DFT results

Compound  Symmetry  System  Theory  Remark  Result
In–O bond scission in In(OH)F(H2O)-OIn(OH)2(H2O), a molecular model of In2O3, via acidic hydrolysis with H3O⁺ in water  -  hydrolytic pathway, 1 M etchant, 3 added explicit waters  PBE0-D3(BJ)/SMD//B3LYP-D4  this method missed its lab check; includes the metal's uptake of water; the metal may hold too few waters; forms with a further bridge, which can be much lower, were left out  Gibbs energy of activation Δ‡G from separated reactants (indium–oxygen bond cleavage, T = 25 °C) -39.0 kJ mol⁻¹; G_rel of the product complex (25 °C, reference: infinitely separated reactants) -58.7 kJ mol⁻¹
dissociation of Ni(CH3NC(CH3)NCH2)* into Ni* and CH3NC(CH3)NCH2* on Al-terminated Ni2Al3(10-11)  -  -  RPBE//rev-vdW-DF2  this method puts whole depositions too far uphill  energy of reaction with all species adsorbed separately -0.38 eV
dried a-SiO2 with strained, exposed Si atoms and 1.4 free OH groups per nm²  -  C atom (bonded to 2 H, N and C; one of 4 alike) of intact adsorbed SiH2(NEt2)2, coverage 0.69 × 10¹⁴ cm⁻²  r²SCAN ΔSCF on r²SCAN+rVV10 geometries  its lab check passed, but had no case like this; one small patch, and a learned potential made the glass; the surface is metastable, as it has a lower form; at best metastable, as a reacted form is lower  BE(C 1s) relative to E_vac of the surface prior to adsorption (single-line experimental calibration) 292.09 eV
the reaction CH3CHCHC* → CH2CHCHC* + H* on Pt(111)  -  -  r²SCAN+rVV10//rev-vdW-DF2  not checked against measurements  energy of reaction with all species adsorbed separately -0.21 eV
C dangling bond with three C back-bonds near the SiO2-on-diamond(111) interface  -  0.9 Å into the diamond from interface 1, Fermi level at the VBM of diamond, against H2 molecules  HSE06  one site in one model; not checked against measurements  E_f from the H-passivated site, q = +1 2.21 eV; E_f from the H-passivated site, q = 0 2.23 eV; E_f from the H-passivated site, q = -1 5.44 eV
amorphous In-Ga-Zn oxide (In:Ga:Zn = 5:1:3)  -  O atom (bonded to 2 In and 1 Ga; 2.79 Å from the defect) at interstitial H (charge +1; as a hydroxyl; nearest metals Zn at 2.4 Å, Ga at 2.4 Å, In at 2.4 Å, In at 2.5 Å and Zn at 2.6 Å)  LAK on r²SCAN geometries  such values missed their lab check; a learned potential made the glass  C_Q(¹⁷O) 4.92 MHz
gallium phosphide GaP  F-43m, no. 216  P primary knock-on atom (PKA), 4 Ga nearest neighbours, 144-atom supercell at 0 K, initial velocity ~3° from [111] and 68° from the vector to one of those neighbours, aimed to miss the Ga atom 4.0 Å ahead by 2.0 Å  r²SCAN molecular dynamics  -  maximum kinetic energy of any atom other than the PKA at a recoil energy of 14.3 eV 0.4 eV
interstitial H near the a-ZrO2/a-Al2O3 interface  -  distance to interface 2 = 4.2 Å, in a-ZrO2, CN(O) = 1 at q = +1, CN(Zr) = 2 at q = -2  HSE06  one site in one model; the glass itself may hold the carrier; this method missed its lab check  defect level (-1/-2) above E_V of a-ZrO2 4.83 eV; E_C − E_t (-1/-2, a-ZrO2) 0.23 eV; defect level (-1/-2) above E_V of a-Al2O3 4.46 eV; E_C − E_t (-1/-2, a-Al2O3) 0.98 eV
Zr4Al3 intermetallic  P6/mmm, no. 191  randomly distributed Al vacancies, defect-to-lattice-site ratio 6.2:100, corresponding to 14% of the aluminum positions  PBEsol  -  root-mean-square displacement of atoms from their ideal lattice positions 0.05 Å; maximum principal strain of any cell against the equal-volume ideal crystal, uncertainty up to 2 percentage points 0.5 %
amorphous In-Ga-Zn oxide (In:Ga:Zn = 3:2:1)  -  O atom (neighbours In at 2.09 Å (which has 5 O), In at 2.09 Å (5 O), Zn at 2.17 Å (5 O), In at 2.39 Å (7 O)), defect-free, quenched sample 6, 1 eV broadening, energy scale calibrated to ZnO's measured peak  r²SCAN with half a core hole  such values missed their lab check; a learned potential made the glass  energy of the 5th of 5 peaks in the oxygen K-edge X-ray absorption spectrum 545.7 eV
2H-MoSe2  -  bismuth replacing selenium (BiSe)  HSE06  not checked against measurements  highest stable charge state 0.00 e; lowest thermodynamically stable charge state -1 e
m-ZrO2  -  tantalum-carbon pair (TaZr–CO), charge 0, spin 1/2, on the O site with 4 Zr at a mean 2.21 Å, about C1 symmetry, nucleus: Ta with 6 O at 1.95 to 2.28 Å and 1 C at 2.04 Å, part of the defect, 2.04 Å from the atom with the most spin  HSE06  transition-metal guests' couplings missed their lab check; this charge is never the stable one; the PAW potential made test molecules' isotropic parts too large; the isotropic part lacks core polarization; in a test radical the isotropic part was over 25% off the all-electron value  isotropic hyperfine interaction parameter for tantalum-181 -64.4 MHz
H-capped Ge(111) (every first-layer Ge bearing a single H)  -  ordered monolayer of the alkene C12H7F17 (Ge-H* + R-CH=CH2 → Ge-CH2CH2R*, R = 1H,1H,2H,2H-perfluorodecyl), 3.61 molecules/nm², 2 per cell  rev-vdW-DF2  this kind of calculation missed its lab check; such changes were mostly too negative  coating-induced work function change Δφ from the vacuum level shift under flat-band conditions 0.98 eV
the aqueous cleavage of the Si-N bond of SiF3-NHSiH3 (a cluster model of silicon nitride) by acid hydrolysis with H3O⁺  -  2 further explicit waters, etchant at 1 mol/L, an alternative to the lowest path found, associative path  LC-ωPBE-D3(BJ)/SMD//B3LYP-D4  this method missed its lab check; ωB97M-V's Si-N barriers are far below those from measured etch rates  Gibbs free energy barrier at 25 °C (largest rise from the reactants or any preceding minimum) 56.6 kJ mol⁻¹
osmium silicide OsSi  Pm-3m, no. 221  freestanding 1.25-nm-thick (110)-oriented thin film, number of atomic layers: 6, T: 300 K, transport axis: [001]  RPBE on rescaled r²SCAN geometries  not checked against measurements  ballistic Landauer conductance per width 10.7 G₀/nm; conductance per unit cross-section in the ballistic limit 0.658 ×10¹⁵ S/m²; (G_bal/A)/(G_bal/A)_bulk 1.44; conductivity relative to bulk at the same constant relaxation time 0.874
bare β-Si3N4(0001)  -  Zr atom (bonded to 4 N, and to 3 N of the surface) of intact adsorbed Zr(NEtMe)4, coverage 0.67 per nm²  HSE06 ΔSCF on r²SCAN+rVV10 geometries  not checked against measurements; the surface is metastable, as it has a lower form; partly dissociated, with a bond stretched by over 18%; less sure for a transition metal in a compound  core-level Zr 3d5/2 binding-energy shift (relative to Zr bonded to 4 N in gaseous Zr(NEtMe)4) 2.01 eV
cleavage of adsorbed CH3OH to adsorbed CH3O plus adsorbed H on Mo(110) precovered to 1.1 PhMe per nm²  -  in-plane cell area 1.75 nm²  harmonic transition-state theory on RPBE//rev-vdW-DF2  -  log10 k_f(200 °C) in s⁻¹ 10.0; log10 k_f(300 °C) in s⁻¹ 10.4; log10 k_f(400 °C) in s⁻¹ 10.8; log10 k_b (s⁻¹ per site, unit coverages) at 300 °C -1.0
a-SrTiO3  -  reaction Sr-O + HCl → Sr-Cl + H-O of one molecule with one Sr-O bond, bond length 2.44 Å, site chosen for a low product, attacked atom Sr (7 O), leaving atom O (1 Ti, 3 Sr, at 100°, 105° and 111° to the bond)  r²SCAN+rVV10  this method missed its lab check on reaction energies; a learned potential made the glass; other bonds change too; the search is unsure in glasses with a metal; the molecule splits at another bond first; the attacked bond doesn't fully break  G(products) − G(reactants) at 25 °C with each gas at 1 bar -1.51 eV; G(products) − G(reactants) at 400 °C with each gas at 1 bar -0.93 eV; G(products) − G(reactants) at 900 °C with each gas at 1 bar -0.20 eV
a-TiO2  -  reaction Ti-O + CH3OH → Ti-OCH3 + H-O of one molecule with one Ti-O bond, at the bond site of the lowest-energy saddle point identified  r²SCAN+rVV10  barely checked against measurements; a learned potential made the glass; probably about 0.2 eV too low, to judge by coupled cluster on molecules; the search is unsure in glasses with a metal; the molecule may have easier ways to react; the attacked bond doesn't fully break  E_act with respect to the molecule's most favorable state next to the bond 0.21 eV
elementary step MoBr4(ads) + H(ads) → MoBr3(ads) + HBr(ads) on Si-terminated Mo3Si(110) at a precoverage of 14.8 H nm⁻²  -  in-plane cell area 1.35 nm²  r²SCAN+rVV10//rev-vdW-DF2  the same calculation in rev-vdW-DF2 missed its lab check on clean surfaces' barriers; the layer rearranges into a higher form than its reference, and a lower one may exist; an adsorbed state may be short-lived; the barrier may be too high, as the path starts above the reactants' lowest state  activation energy relative to the separately adsorbed reactants 2.19 eV
the reaction BH2N(C(CH3)(NCH3))(CH3)* → Me-amd* + BH2* on Ru(0001)  -  Me-amd: N,N'-dimethylacetamidinate  RPBE//rev-vdW-DF2  a lower, chelated state may have been missed  transition-state energy relative to the adsorbed reactant 0.70 eV
reaction SiH3CH3* → CH3* + SiH3* on Si-terminated NbSi2(10-12) precovered with 3.9 N(CH3)2 per nm²  -  in-plane cell area 1.53 nm²  harmonic transition-state theory on RPBE//rev-vdW-DF2  an adsorbed state may be short-lived; the surface itself rearranges; the layer rearranges into a higher form than its reference, and a lower one may exist; the reactant is unbound in this method, so this means little  log10 k_f(200 °C) in s⁻¹ -20.7; log10 k_f(300 °C) in s⁻¹ -15.3; log10 k_f(400 °C) in s⁻¹ -11.6
aminated monoclinic HfO2(001) with surface densities of 3.8 bridging NH2/nm² and 3.8 bridging OH/nm²  -  band of the Hf-O stretch of O bonded to Hf and Mo (mixed with the skeletal bend at Mo bonded to Cl, N and four O; the lower in wavenumber of 2 such; one mode per cell) at the reacting site after the step N-H* + MoO2Cl2 → N-MoO2Cl* + HCl, in-plane cell area of 1.1 nm²  rev-vdW-DF2  such values missed their lab check in r2SCAN+rVV10; the product may have lower forms; less sure, as it couples to atoms that were held  harmonic frequency ω 385 cm-1
cubic ZnS (F-43m) with a 3.12% Al fraction on the Zn sublattice (8.0×10²⁰ cm⁻³)  -  periodically repeated neutral dopants, lattice constants fixed at the undoped r2SCAN values, no SOC  TASK on r²SCAN geometries  the same calculation in HSE06 missed its lab check; the Fermi level is uncertain; the sampled k-points may miss some valleys  Fermi energy E_F above the valence-band maximum (VBM) 4.665 eV; upward shift of the absorption onset energy 0.969 eV